First-principles data

According to PBEsol (partly with r²SCAN force constants) + T-matrix and Boltzmann transport, Cd on the In site (Cd_In) in bixbyite indium oxide (space group Ia-3) (C2 site of the In sublattice, net charge -1, 1x10^20 defects per cm^3, ignoring scattering by free electrons and holes) (remark: the same calculation in r2SCAN missed its lab check on dopants that give free carriers; the defect's scattering is probably a little low) has a κ_L reduction at 300 K of 3.8 % and a defect contribution to the thermal resistivity at 300 K of 3.1 m K/kW. According to HSE06 (partly with r²SCAN force constants) + T-matrix and Boltzmann transport, La on the Si site (La_Si) in 4H-silicon carbide (space group P63mc) (orientation-averaged, quasicubic silicon position in the 4H lattice, uncharged, 1 unpaired e⁻, defect conc. 1 x 10^20 cm^-3) (remark: the same calculation in r2SCAN missed its lab check; leaves out scattering by the defect's spin or reorientation; from a small supercell, whose images affect the defect strongly; the force constants are rough) has a κ_L reduction at 300 K of 74 % and a defect contribution to the thermal resistivity at 300 K of 6.2 m K/kW. At the PBEsol (partly with r²SCAN force constants) + T-matrix and Boltzmann transport level, Co on the Zn site (Co_Zn) in ZnInGaO4 (indium gallium zinc oxide) (space group R3m) (ordered supercell, charge state 0, 3 unpaired spins, 1E+20 defects/cc, isotropic average) (remark: the same calculation in r2SCAN missed its lab check; leaves out scattering by the defect's spin or reorientation; the real, disordered material conducts heat much less well; probably a little high, from the phonon mesh; sensitive to a small gap between the defect's levels) shows a κ_L reduction at 300 K of 1.4 % and a defect contribution to the thermal resistivity at 300 K of 0.60 m K/kW.